Formula & Symmetry & System & Method & Remark & Result \\
\hline
TlGaSSe & No. 156 & - & r²SCAN+D3(BJ) & - & harmonic mean of the directional hole effective masses 0.329 m0; G$_H$ 16.24 GPa; aggregate Young's modulus Y (VRH) 40.64 GPa; elastic constant C$_{11}$ 80.44 GPa; elastic constant C$_{12}$ 24.05 GPa \\
Sc$_5$GaN$_6$ & No. 12 & - & SCAN & - & harmonic mean of the directional hole effective masses 0.408 m0 \\
C$_{16}$H$_{24}$Br$_4$CuN$_2$ & No. 5 & on the lattice of C16H24Cl4CuN2 & HSE06+D3 & doubtful & harmonic mean of the directional hole effective masses 3.963 m0 \\
LiFeBr2I2 & C2 & +1.5% biaxial strain in the (001) plane, other dimensions held & vdW-DF2 & - & harmonic mean of the directional hole effective masses 2.695 m0; maximum atom-resolved spin moment 3.536 μB \\
R-Nb$_2$O$_5$ & - & +2.4% uniaxial strain along [001] & HSE06 & doubtful & harmonic mean of the directional hole effective masses 1.913 m0 \\
C$_{17}$H$_{22}$O$_5$S & No. 1 & - & optB86b-vdW & doubtful & harmonic mean of the directional hole effective masses 7.078 m0 \\
InGa$_2$Al$_3$As$_6$ & No. 156 & -0.8% uniaxial strain along [11-20] & PBEsol & - & harmonic mean of the directional hole effective masses 0.199 m0; elastic strain energy 0.500 meV per atom; σ$_{uniaxial}$ (tensile > 0) -0.813 GPa \\
C$_2$H$_2$Cl$_4$ & No. 14 & - & r²SCAN+rVV10 & doubtful & harmonic mean of the directional hole effective masses 2.782 m0 \\
NiCo$_2$HfO$_6$ & No. 146 & +2.4% biaxial strain in the (0001) plane, other dimensions held & HISS & - & harmonic mean of the directional hole effective masses 5.984 m0; maximum atom-resolved spin moment 1.760 μB \\
Pb$_4$MgS$_3$Se$_2$ & No. 107 & - & PBEsol & - & harmonic mean of the directional hole effective masses 0.236 m0 \\
Ga2Al4P5As & Cm & +1% biaxial strain in the (001) plane & LDA & - & harmonic mean of the directional hole effective masses 0.280 m0 \\
Bi$_2$YS$_4$Cl & No. 12 & - & vdW-DF-cx & - & harmonic mean of the directional hole effective masses 0.698 m0 \\
C2H8MgN2O4S2 & P21/c & at 8 GPa & rVV10 & doubtful & harmonic mean of the directional hole effective masses 3.326 m0 \\
NaBaPbNbO6 & F-43m & - & PBEsol & doubtful & harmonic mean of the directional hole effective masses 1.507 m0 \\
TeSe$_3$O & No. 1 & +3% biaxial strain in the (001) plane, other dimensions held & PBEsol & doubtful & harmonic mean of the directional hole effective masses 0.801 m0 \\
MoTe$_2$ & No. 187 & at 2 GPa & LDA & - & harmonic mean of the directional hole effective masses 2.905 m0 \\
Bi$_2$Ge$_2$O$_7$ & No. 227 & +2.4% uniaxial strain along [001] & PBEsol & doubtful & harmonic mean of the directional hole effective masses 2.518 m0 \\
ordered Sn$_{0.5}$Ge$_{0.0625}$Si$_{0.4375}$ & No. 81 & - & r2SCAN & doubtful: the gap is so narrow that the bands may be inverted & harmonic mean of the directional hole effective masses 0.105 m0 \\
PdTe2Br6 & P-1 & at 2 GPa & MS-B86bl & - & harmonic mean of the directional hole effective masses 0.896 m0 \\
H8P2ClF & F-43m & - & WC & doubtful & harmonic mean of the directional hole effective masses 1.237 m0 \\
LuAlH$_6$ & No. 166 & at 2 GPa & r2SCAN & doubtful & harmonic mean of the directional hole effective masses 0.460 m0 \\
MgBi$_2$O$_4$ & No. 12 & at 4.5 GPa & PBEsol & - & harmonic mean of the directional hole effective masses 0.839 m0 \\
LaYAl$_2$O$_6$ & No. 44 & at 12 GPa & PBEsol & doubtful & harmonic mean of the directional hole effective masses 1.014 m0 \\
C$_8$H$_{18}$N$_2$Te$_4$ & No. 12 & at 2 GPa & r²SCAN+D3(BJ) & - & harmonic mean of the directional hole effective masses 2.279 m0 \\